DFT results

With r2SCAN+rVV10, we obtain for 3-hexyne adsorbed on Si(100)-(2×1), with one Cl on each dimer atom (coverage 0.85 per nm², intact) (remark: at best metastable, as a reacted form is lower in r2SCAN+rVV10) a shortest nonbonded distance from adsorbate H to surface Cl of 2.90 Å.